First-principles data

orthorhombic HoCoAl [Amm2, No. 38] | GGA-PBE | V/N: 17.3 Å³ per atom
Zn6SeSTe4 [C222] | PET-MAD-S 1.6+D3(BJ) (machine-learned potential) | E_form: -0.66 eV per atom
GeInSb3Te7 [P3m1] | GGA-PBE | theoretical energy band gap: 0.00 eV
orthorhombic TiSi [Cmmm, No. 65], +2% uniaxial strain along [010] | GGA-PBE | electronic density of states near the Fermi level (within about 0.2 eV): 0.619 states/eV per atom | E_strain: 1.689 meV/atom | σ (uniaxial, tension positive): 1.721 GPa
orthorhombic InGaNAs [Pmm2, No. 25] | PET-OMat-S (machine-learned potential) | bulk modulus: 79 GPa
Mg3ZnO4 [Pm-3m] | GGA-PBE | ε_s: 13.8
orthorhombic Ba2TiSnO6 [Pmm2, No. 25], +1.6% uniaxial strain along [001] | rigid-ion Morse (force field) (remark: doubtful) | V/N: 13.5 Å³ per atom
CdI2-type HfTe2 | LDA (VWN) | electronic density of states near the Fermi level (within about 0.2 eV): 0.284 states/eV per atom | average electron speed at the Fermi level: 4.283 10⁵ m/s